DFT-r2SCAN predicts that the (110) surface of Cs6BaCl8 (Fm-3m) has a specific surface energy of 0.23 J/m^2. DFT-r2SCAN gives AlO₄SmSr (I4mm, No. 107) a density of 6.44 g/cm3 and an energy above the lowest-energy combination of other phases of 8 meV atom⁻¹. r2SCAN+U predicts that TiVO3 (R3c) (remark: without scattering by spins) has a κ_L along a at 300 K (BTE, r2SCAN+U) of 14.05 W/(m K), a b-axis lattice thermal conductivity κ_l at T = 300 K from Boltzmann transport theory at the r²SCAN+U level of 14.05 W/(m K), a phonon thermal conductivity in the c direction at 300 K from the BTE with r2SCAN+U force constants of 16.82 W/(m K), a lattice thermal conductivity along the most conductive direction at 300 K (BTE, r2SCAN+U) of 16.82 W/(m K) and a κ_l,avg (300 K, isotopically pure, BTE, r²SCAN+U) of 15.05 W/(m K). DFT-r2SCAN predicts that the (201) surface of Na2Ti2O5 (C2/m) has a specific surface energy of 0.59 J/m^2. DFT-r2SCAN gives rock-salt YSe (Fm-3m) a phonon-limited resistivity at 300 K along the most conductive direction (r2SCAN, with any spin-orbit correction) of 37.09 μΩ·cm. r2SCAN+U predicts that CuFeO₃ (P2/m, No. 10) has a maximum local moment m_max of 3.87 μ_B, a saturation magnetic polarisation J_s of 0.00 T and an energy gain of the FM state over the most stable alternative spin configuration of -181 meV per magnetic atom. DFT-r2SCAN gives Ag₂FeSe₄Sn (I4̄2m, No. 121) an atomic volume of 26.3 Å³/atom. DFT-HSE06 gives LaO₄Y (P2₁/m, No. 11) a calculated minimum vertical gap between the valence and conduction bands of 5.59 eV, a density of 5.74 g/cm3 and an energy above the lowest-energy combination of other phases of 39 meV atom⁻¹. revTPSS predicts that Co₄CuTi₃ (R3̄m, No. 166) (remark: the magnetic order is undecided) has a net spin moment of 0.00 μB per atom. r2SCAN, from the optical spectrum gives AsGeLa₄Te₂ (R3̄m, No. 166) a Drude plasma energy ħω_p of 2.60 eV. r2SCAN+rVV10 predicts that Bi₃InS₆ (P2₁/m, No. 11) has a density of 6.33 g/cm3, an energy above the lowest-energy combination of other phases of 45 meV atom⁻¹ and a cohesive energy of 3.35 eV/atom. DFT-r2SCAN predicts that Ag₃Al₂K (Cmcm, No. 63) has a bulk modulus B of 49 GPa. r2SCAN+U gives CrZr2O6 (P-1) (remark: without scattering by spins) a κ_L along a at 300 K (BTE, r2SCAN+U) of 10.11 W/(m K), a b-axis lattice thermal conductivity κ_l at T = 300 K from Boltzmann transport theory at the r²SCAN+U level of 8.03 W/(m K), a phonon thermal conductivity in the c direction at 300 K from the BTE with r2SCAN+U force constants of 8.78 W/(m K), a lattice thermal conductivity along the most conductive direction at 300 K (BTE, r2SCAN+U) of 10.29 W/(m K) and a κ_l,avg (300 K, isotopically pure, BTE, r²SCAN+U) of 8.85 W/(m K). DFT-r2SCAN predicts that monoclinic double perovskite HoO₆SbSr₂ has an atomic volume of 14.0 Å³/atom. DD-RSH-CAM with spin-orbit coupling predicts that AgAlCdTe₃ (Cm, No. 8) has a calculated E_gap of 1.50 eV. DFT-r2SCAN predicts that the (10-1) surface of η2-CuAl (C2/m) has a specific surface energy of 1.45 J/m^2.